First-principles data

r²SCAN+rVV10 with HSE06 band edges predicts that orthorhombic ZnGeN₂(100)/4H SiC(101̄0), coincidence cell 2 has a VBO (film relative to the substrate) of -0.331 eV and a CBO (film relative to the substrate) of -0.208 eV.
r²SCAN+rVV10 with HSE06 band edges gives rhombohedral LaAlO₃(101̄4)/rhombohedral SrCN₂(011̄2) a VBO (film relative to the substrate) of -1.22 eV and a CBO (film relative to the substrate) of -0.388 eV.
r²SCAN+rVV10 with HSE06 band edges gives zircon-type ZrSiO₄(100)/zircon-type HfSiO₄(100) a VBO (film relative to the substrate) of -0.126 eV and a CBO (film relative to the substrate) of -0.926 eV.
r²SCAN+rVV10 with HSE06 band edges gives Fm-3m CaF2(111) on Fm-3m CeO2(111) a VBO (film relative to the substrate) of -2.48 eV and a CBO (film relative to the substrate) of 3.53 eV.
r²SCAN+rVV10 with HSE06 band edges gives hexagonal AlN(101̄0)/rock-salt TbN(100) (remark: 4f levels left out) a VBO (film relative to the substrate) of -1.43 eV and a CBO (film relative to the substrate) of 3.48 eV.
r²SCAN+rVV10 with HSE06 band edges gives cubic CaO(100)/monoclinic ScNbO₄(111̄) a VBO (film relative to the substrate) of 0.740 eV and a CBO (film relative to the substrate) of 0.916 eV.
r²SCAN+rVV10 with HSE06 band edges predicts that trigonal CaI₂(0001)/hexagonal ZnO(112̄0) has a VBO (film relative to the substrate) of -0.355 eV and a CBO (film relative to the substrate) of 1.40 eV.
r²SCAN+rVV10 with HSE06 band edges gives cubic CaS(100)/hexagonal CuScO₂(112̄0) a VBO (film relative to the substrate) of 0.133 eV and a CBO (film relative to the substrate) of -0.124 eV.
r²SCAN+rVV10 with HSE06 band edges predicts that rhombohedral LaAlO₃(0001)/hexagonal WS₂(0001) has a VBO (film relative to the substrate) of -1.86 eV and a CBO (film relative to the substrate) of 1.88 eV.
r²SCAN+rVV10 with HSE06 band edges predicts that hexagonal WSe₂(0001)/trigonal AlPO₄(0001) has a VBO (film relative to the substrate) of 3.48 eV and a CBO (film relative to the substrate) of -2.95 eV.
r²SCAN+rVV10 with HSE06 band edges gives cubic NaCl(110)/orthorhombic CsS(011) a VBO (film relative to the substrate) of -2.96 eV and a CBO (film relative to the substrate) of 1.02 eV.
r²SCAN+rVV10 with HSE06 band edges gives cubic CuI(110)/chalcopyrite CuBS₂(110) a VBO (film relative to the substrate) of 1.12 eV and a CBO (film relative to the substrate) of 0.943 eV.
r²SCAN+rVV10 with HSE06 band edges predicts that InSe(0001) (P6̄m2)/monoclinic LaVO₄(010) has a VBO (film relative to the substrate) of 2.59 eV and a CBO (film relative to the substrate) of -1.43 eV.
r²SCAN+rVV10 with HSE06 band edges gives cubic LiBr(110)/monoclinic BiO₂(100) a VBO (film relative to the substrate) of -1.08 eV and a CBO (film relative to the substrate) of 2.74 eV.
r²SCAN+rVV10 with HSE06 band edges predicts that rock-salt LiI(100)/hexagonal CaAgP(101̄0) has a VBO (film relative to the substrate) of -3.36 eV and a CBO (film relative to the substrate) of 1.46 eV.
r²SCAN+rVV10 with HSE06 band edges predicts that trigonal Te(101̄0)/rhombohedral LiNbO₃(112̄0) has a VBO (film relative to the substrate) of 3.89 eV and a CBO (film relative to the substrate) of -0.737 eV.
r²SCAN+rVV10 with HSE06 band edges gives half-Heusler TaRuSb(110)/β-SiB₃(010) a VBO (film relative to the substrate) of 0.705 eV and a CBO (film relative to the substrate) of -0.237 eV.
r²SCAN+rVV10 with HSE06 band edges predicts that R-3m Bi2Te2Se(0001) on R-3m Bi2GeTe4(0001) has a VBO (film relative to the substrate) of -0.243 eV and a CBO (film relative to the substrate) of -0.290 eV.
r²SCAN+rVV10 with HSE06 band edges predicts that cubic LiCl(100)/aragonite-type LaBO₃(101) has a VBO (film relative to the substrate) of -0.272 eV and a CBO (film relative to the substrate) of 0.888 eV.
r²SCAN+rVV10 with HSE06 band edges predicts that C2/c YNbO4(010) on 4H SiC(11-20) has a VBO (film relative to the substrate) of -2.71 eV and a CBO (film relative to the substrate) of -0.671 eV.
r²SCAN+rVV10 with HSE06 band edges gives cubic CdSe(110)/tetragonal AgGaS₂(101) a VBO (film relative to the substrate) of 0.120 eV and a CBO (film relative to the substrate) of -0.761 eV.
r²SCAN+rVV10 with HSE06 band edges gives monoclinic Nb₂O₅(100)/monoclinic ZrSe₃(001) a VBO (film relative to the substrate) of -2.71 eV and a CBO (film relative to the substrate) of 0.455 eV.
r²SCAN+rVV10 with HSE06 band edges predicts that zinc-blende AlSb(111)B/trigonal MgAl₂C₂(0001) has a VBO (film relative to the substrate) of 0.878 eV and a CBO (film relative to the substrate) of -0.0936 eV.
r²SCAN+rVV10 with HSE06 band edges predicts that P4/nmm LaOBr(001) on Pnma CsPbBr3(010) has a VBO (film relative to the substrate) of -1.99 eV and a CBO (film relative to the substrate) of 1.37 eV.
r²SCAN+rVV10 with HSE06 band edges gives Fm-3m BaF2(111) on P21/c As2S3(010) a VBO (film relative to the substrate) of -2.85 eV and a CBO (film relative to the substrate) of 3.28 eV.
r²SCAN+rVV10 with HSE06 band edges predicts that cubic BaZrO₃(100)/rock-salt MgO(100) has a VBO (film relative to the substrate) of -0.262 eV and a CBO (film relative to the substrate) of -2.28 eV.
r²SCAN+rVV10 with HSE06 band edges predicts that cubic SrF₂(110)/pyrochlore Ca₂Nb₂O₇(110) has a VBO (film relative to the substrate) of -3.79 eV and a CBO (film relative to the substrate) of 2.36 eV.
r²SCAN+rVV10 with HSE06 band edges gives cubic SrF₂(110)/double perovskite Ca₃WO₆(101̄) a VBO (film relative to the substrate) of -3.08 eV and a CBO (film relative to the substrate) of 1.37 eV.
r²SCAN+rVV10 with HSE06 band edges predicts that cubic BaO(100)/tetragonal BaTiO₃(110), coincidence cell 2 has a VBO (film relative to the substrate) of 1.66 eV and a CBO (film relative to the substrate) of 1.61 eV.
r²SCAN+rVV10 with HSE06 band edges gives tetragonal BiOI(001)/tetragonal TeO₂(100) a VBO (film relative to the substrate) of -0.388 eV and a CBO (film relative to the substrate) of -2.50 eV.
r²SCAN+rVV10 with HSE06 band edges gives tetragonal SnO(001)/orthorhombic Y₃TaO₇(010) a VBO (film relative to the substrate) of 2.64 eV and a CBO (film relative to the substrate) of -2.19 eV.
r²SCAN+rVV10 with HSE06 band edges predicts that cubic SrO(100)/monoclinic ScTaO₄(110) has a VBO (film relative to the substrate) of 2.12 eV and a CBO (film relative to the substrate) of 1.10 eV.